DFT results

crystal; space group; case; functional; remark; result; observed
intermetallic NiAl; Pm-3m, No. 221; chromium on a nickel site at an antiphase domain boundary lying on (110), 1/2[1-11] translation, with the structure then moved off ideal parallel to the fault plane; r2SCAN; not checked against measurements; E_seg at the site nearest the fault plane, negative for binding -0.136 eV; -
OH-terminated a-Al2O3, 7.2 OH/nm²; -; etch step *Al + *OH + HCl(g) + H2O(g) → *Al-Cl + H2O(g) + H2O(g) (HCl turning OH into H2O, with H2O as the proton's relay), 1.11 nm² supercell; ωB97M-V//r²SCAN+rVV10; "not checked against measurements; one patch of a glass that a learned potential made; the surface is metastable, as it has a lower form"; pre-reaction coadsorption energy of both molecules, negative when bound -1.27 eV; -
[AsO4]3− in water; -; tetrahedral coordination, spin singlet; ωB97M-V/SMD//B3LYP-D4 with no outer waters; -; "As IAO atomic charge 2.00 e; average net charge per oxo ligand from IAO population analysis -1.25 e"; -
SiH2F2/t-WSi2(112) (Si-terminated); -; -; rev-vdW-DF2; -; "d_F–Si of the adsorbed species 1.60 Å; d_Si–H of the adsorbed species 1.48 Å"; -
polar orthorhombic (Pca21) ZrO2 with Y on 3.12% of the cation sites, Ga on 3.12% of the cation sites and compensating vacancies on 1.56% of the O sites; -; stress-free, one quasi-random Zr30YGaO63 cell; r²SCAN+rVV10; -; "mean Bader net atomic charge on yttrium 2.25 e; mean Bader net atomic charge on zirconium 2.69 e; mean Bader net atomic charge on gallium 1.99 e; mean Bader net atomic charge on oxygen -1.35 e"; -
TiN; Fm-3m; (113) surface, unreconstructed, vicinal to N-ended (111), lowest-energy edge termination in PBEsol at midway chemical potentials, whose least coordinated atom is N with 3 neighbours, with 0.33 fewer N atoms per period than the crystal and its terraces would have; r²SCAN+rVV10 on rescaled PBEsol geometries; not checked against measurements; vacuum work function 4.51 eV; TiN (Fm-3m): work function 3.74 eV
bare Ru(0001) slab; -; "reaction [C2H3O2]* + MoCl5 → Cl* + [C2H3O2]MoCl4* at a full inhibitor layer of acetic acid (bound by AcOH → C2H3O2* + ½ H2; 7.6 per nm²), less one molecule per cell,, surface cell area 1.57 nm²"; r²SCAN+rVV10; "not checked against measurements; from a constrained structure, not a true saddle; the top may be a constrained point on the way into the layer"; transition-state energy referenced to the reactants at infinite separation -1.35 eV; -
gaseous CoF2(NH2); -; name: amidodifluorocobalt; CCSD(T)//ωB97X-D3(BJ); "not checked against measurements; a ground state's spin is unsure"; AIE 10.18 eV; -
InGaZnO4:Al (R3m, 11.1% substitution on the Ga site, [Al] = 1.4×10²¹ cm⁻³); -; crystal with separate Ga and Zn layers, neutral dopants in a periodic supercell, undoped r2SCAN lattice parameters, without SOC; HSE06 on r²SCAN geometries; not checked against measurements; "dopant-induced VB edge shift (host-core reference) 0.000 eV; spectral weight retained by the valence band edge 99 %; Al contribution to the valence band maximum 0.1 %; CBM shift upon doping, with host-core alignment 0.048 eV; retained spectral weight at the conduction band minimum (CBM) 100 %; Al character at the bottom of the conduction band 1.0 %"; -
CO2 adsorbate on a clean NiSi(010) substrate, space group Pnma (No. 62, standard setting), b shortest; -; 0.89 intact molecules per nm²; vdW-DF2; "the thin slab distorts; the surface is metastable, as it has a lower form"; minimum O-Si distance between adsorbate O and surface Si 1.71 Å; -
Rh(111) (clean surface); -; "C atom (bonded to H and 2 C, and to Rh of the surface; one of 2 alike) of intact adsorbed pyrrole, 1.01 nm⁻² coverage"; r²SCAN+rVV10; -; "C–H bond length 1.08 Å; smallest bonded C–C distance 1.43 Å; max. C-C bond distance 1.47 Å; carbon–rhodium bond distance to the surface 2.16 Å; height h above the top non-H atom of the adsorbate-free slab 2.2 Å"; -
CH2NH* fragmentation step giving CH2* + NH* on a RhAl(110) slab with an Al/Rh mixed termination; -; -; harmonic transition-state theory on optB88-vdW//rev-vdW-DF2; the same calculation in rev-vdW-DF2 missed its lab check on barriers; "log10(kf/s⁻¹) at 200 °C 4.0; log10(kf/s⁻¹) at 300 °C 5.6; log10(kf/s⁻¹) at 400 °C 6.8; log10 of the backward rate constant in site⁻¹ s⁻¹ at 300 °C and unit coverages 4.1; reactive sticking coefficient at 300 °C (log10) -1.0"; -
Al3Zr; I4/mmm; Al vacancy, the 4e Al site, D023 structure; r²SCAN + defect scattering theory; not checked against measurements; "Tr(Δρ0)/(3c) (c → 0) 20.0 μΩ cm per at.%; a-axis residual resistivity per atomic percent in the dilute limit 13.6 μΩ cm per at.%; c-axis residual resistivity per atomic percent in the dilute limit 32.8 μΩ cm per at.%"; -
isolated Cu adatom on Mo(110) with 25% Ag in the top layer; -; -; r²SCAN+rVV10; the added element's arrangement is assumed; "shortest interatomic distance to Mo at the equilibrium adsorption site (lowest in energy) 2.55 Å; height above the topmost atom of the clean surface at the most stable adsorption site 1.41 Å; q_Bader at the most stable adsorption site -0.25 e; magnitude of the adatom's Hirshfeld magnetic moment (spin only) at the lowest-energy site 0.00 μ_B"; -
the gas-phase dissociation Mo(NtBu)2Me⁺ → Mo(NtBu)Me + NtBu⁺ (rearranged); -; -; ωB97M-V//ωB97X-D3(BJ); "not checked against measurements; the double hybrid and the other functionals disagree"; dissociation energy at 0 K 4.08 eV; -
the gas-phase dissociative ionization e⁻ + AlH(OH2) → Al(OH2)⁺ + H + 2 e⁻; -; -; B2GP-PLYP-D3(BJ)//ωB97X-D3(BJ); "not checked against measurements; a structure keeps a stray imaginary mode"; thermodynamic energy threshold E_thr at 0 K 8.01 eV; -
amorphous In-Ga-Zn oxide (In:Ga:Zn = 1:3:2); -; "In atom (with a share of the trapped electrons; neighbours O at 2.10, 2.13, 2.21 and 2.39 Å; nearest metal In at 2.90 Å; 1.77 Å from the defect) at an O vacancy holding one H (charge -1; as H on metal; the missing O was bonded to 2 In and 1 Ga; nearest metals In at 1.4 Å, In at 1.8 Å, Ga at 2.3 Å, Zn at 3.4 Å and Zn at 3.4 Å)"; r²SCAN ΔSCF; "not checked against measurements; a learned potential made the glass; metals trap two of the electrons, and in HSE06 such forms are almost never as stable as charge +1; without the cell's charged background, about 0.2 eV higher per unit of positive charge"; indium 3d core-level binding energy minus its mean value in the film without defects -0.31 eV; -
polar Pca2₁ Hf0.5Zr0.5O2 containing Sc on 6.25% of cation sites together with compensating O-site vacancies on 1.56% of O sites; -; (001) film, -3% biaxial strain, Hf15Zr15Sc2O63 SQS cell, homogeneous polarization switching via Pbcm with O crossing the cation planes; r²SCAN+rVV10; -; "mean distance moved by the anions relative to the cations 0.689 Å; average dynamical charge per anion along the switching path -1.93 e"; -
gaseous SiBr2(CH3)2; -; partial pressure 10 Pa in 100 Pa of N2; unimolecular rate theory on ωB97M(2)//PBE0-D3(BJ); "the same calculation in ωB97M-V missed its lab check on main-group rates; faster routes may be missing"; "log10 of the total unimolecular decomposition rate constant in s⁻¹ at 100 °C, one-step channels -30.8; log10 of the total unimolecular decomposition rate constant in s⁻¹ at 200 °C, one-step channels -21.3; log10 of the total unimolecular decomposition rate constant in s⁻¹ at 300 °C, one-step channels -15.2; log10 of the total unimolecular decomposition rate constant in s⁻¹ at 400 °C, one-step channels -10.7; T at which k_uni,tot = 0.01 s⁻¹ (one-step decomposition) 705 °C"; -
a-InGaZnO4 (low density, 5.24 g/cc); -; "Ga atom (bonded to 5 O; 3.71 Å from the defect) at interstitial H (charge +1; as a hydroxyl; nearest metals In at 2.6 Å, Zn at 2.6 Å, Ga at 2.7 Å, In at 2.8 Å and Zn at 2.8 Å)"; HSE06 on r²SCAN geometries; "such values missed their lab check; a learned potential made the glass"; ⁷¹Ga quadrupolar coupling constant C_Q 9.8 MHz; -
am-SiO2 with a surface OH concentration of 4.1 per nm²; -; "surface O atom (bonded to 2 Si; 2.8 Å below the surface's top heavy atom; one of 14 alike)"; HSE06 ΔSCF on r²SCAN+rVV10 geometries; "its lab check passed, but had no case like this; one small patch, and a learned potential made the glass; the surface is metastable, as it has a lower form"; "O 1s core-electron binding energy (CEBE) relative to vacuum after calibration to a single measured line 538.13 eV; oxygen 1s core-electron binding energy shift (ΔCEBE) from the same level in the substrate -0.04 eV"; -
gas-phase ion-pair formation e⁻ + MoO2Me → MoO2⁻ + CH3⁺ + e⁻; -; -; PBE0-D3(BJ)//ωB97X-D3(BJ); not checked against measurements; thermodynamic energy threshold E_thr at 0 K 10.90 eV; -
zinc blende AlN with In on 8.33% of the cation sites; -; stress-free, one quasi-random Al44In4N48 cell; HSE06 on r²SCAN+rVV10 geometries; not checked against measurements; ΔE relative to wurtzite 44.3 meV per formula unit; -
Ru in place of one Si atom in the top plane of the Si-terminated NiSi2(111) surface; -; Ru relaxes off the site; RPBE on rescaled rev-vdW-DF2 geometries; the same calculation in rev-vdW-DF2 missed its lab check on pure metals; "reaction energy ΔE for host + Ru(s) → Ru-substituted host + Si(s) -0.07 eV; energy change on moving the impurity to this site from an equivalent site 4.6 Å below the surface -0.11 eV"; -
single H trapped at an O vacancy in amorphous In–Zn–O with an In:Zn cation ratio of 2:1; -; averaged over sites; HSE06; "a learned potential made the glass; not checked against measurements"; "ΔEr per H, empty vacancy (charge 0) + H2(g) → filled vacancy (charge +1), Fermi level at the conduction-band minimum, negative = exothermic -0.65 eV; ΔEr per H, empty vacancy (charge +2) + H2(g) → filled vacancy (charge +1), Fermi level at the conduction-band minimum, negative = exothermic 0.13 eV"; -
the gas-phase dissociative electron attachment e⁻ + SnMe(CF3) → Sn(CF3) + CH3⁻; -; -; B2GP-PLYP-D3(BJ)//ωB97X-D3(BJ); not checked against measurements; thermodynamic energy threshold E_thr at 0 K 2.42 eV; -
N + Cu system (two neutral atoms in free space); -; lowest-lying state found, central collision (b = 0), energy in the centre-of-mass frame; scalar-relativistic CCSD(T); not checked against measurements; "classical turning point at 1 eV 1.385 Å; classical turning point at 3 eV 1.303 Å; classical turning point at 10 eV 1.150 Å; classical turning point at 30 eV 0.960 Å; classical turning point at 100 eV 0.728 Å; classical turning point at 300 eV 0.543 Å"; -
gas-phase dissociation Rh(thd)(CO)2 → Rh(CO)2 + thd; -; thd: 2,2,6,6-tetramethyl-3,5-heptanedionato; B2GP-PLYP-D3(BJ)//ωB97X-D3(BJ); not checked against measurements; 0 K bond dissociation energy 4.45 eV; -
amorphous ternary oxide containing indium and gallium in a mole ratio of 1 to 5; -; "O atom (neighbours Ga at 1.94 Å (which has 3 O), Ga at 1.97 Å (5 O), In at 2.22 Å (6 O), In at 2.34 Å (5 O); 2.84 Å from the defect) at an O vacancy (charge +1; the missing O was bonded to 1 In and 2 Ga; nearest metals Ga at 1.5 Å, Ga at 2.5 Å, In at 2.6 Å, In at 3.4 Å and Ga at 3.6 Å)"; LAK on r²SCAN geometries; "not checked against measurements; a learned potential made the glass; this form is never the stable one in HSE06"; "¹⁷O Fermi contact term -75.2 MHz; smallest-magnitude ¹⁷O A-tensor principal component -66.3 MHz; intermediate-magnitude principal value of the ¹⁷O hyperfine tensor -66.7 MHz; ¹⁷O hyperfine tensor eigenvalue of greatest magnitude -92.6 MHz"; -
Al0.75Sc0.25N (wurtzite), O content 6.25% of anion sites, compensating cation vacancies 2.08% of cation sites; -; (0001) layer biaxially strained by +1%, one quasi-random Al35Sc12N45O3 structure, one polar domain; LDA; not checked against measurements; "elastic constant C11 303 GPa; elastic constant C12 142 GPa; elastic constant C13 125 GPa; elastic constant C33 208 GPa; elastic constant C44 104 GPa"; -
Cd; P63/mmc, No. 194; coherent twin boundary with (10-12) as the twin plane, after shear displacement parallel to the boundary plane, starting from the ideal structure; RPBE on r²SCAN geometries; not checked against measurements; fault energy per unit area 15.9 mJ/m²; -
GaN (wurtzite), In content 33.3% of cation sites; -; uniform switching path through layered-hexagonal, (0001) film, ε_biax = +1%, one quasirandom Ga32In16N48 cell; r2SCAN; "the same calculation in r2SCAN+rVV10 missed its lab check; real films switch at far lower fields"; "intrinsic Ec from the steepest slope of the path (forward) 37.4 MV/cm; intrinsic coercive field from max. dE/dP along the path, backward switching 38.0 MV/cm"; -